Calculated properties

The reaction O-H* + GaMe3 → O-GaMe2* + CH4 (GaMe3 = trimethylgallium) on a-Al$_2$O$_3$ with an OH site density of 7.2 sites/nm² (10 Pa gas pressure, 1.11 nm² cell) was studied in transition-state theory on HSE06-D3(BJ)//r²SCAN+rVV10 (remark: r2SCAN+rVV10 missed its lab check on sticking probabilities; includes a surface proton's move; one patch of a glass that a learned potential made; the slab has a lower form), where its activation energy for reaction out of the adsorbed state from the Arrhenius equation at 250 °C equals 0.46 eV and its lg(k/s⁻¹) for the reaction starting from the adsorbed state, 250 °C equals 8.5.
The reaction EtOH → OEt* + H* (by O-H scission, opening one of the surface's Si-N bonds; EtOH = ethanol) on amorphous Si3N4 with 4.3 NH2 and 4.3 NH per nm² (1.16 nm² cell, gas at 10 Pa) was studied in transition-state theory on ωB97M-V//r²SCAN+rVV10 (remark: r2SCAN+rVV10 missed its lab check on sticking probabilities; its edge-sharing tetrahedra may be unusually reactive; one patch of a glass that a learned potential made; the slab has a lower form), where its activation energy for reaction out of the adsorbed state from the Arrhenius equation at 250 °C equals 1.31 eV, its lg(k/s⁻¹) for the reaction starting from the adsorbed state, 250 °C equals -0.8, its log10 of the reverse rate constant in s⁻¹ at 250 °C equals -2.0 and its log10(r$_{fwd}$ / s⁻¹) per site at 250 °C, reverse reaction neglected equals -5.8.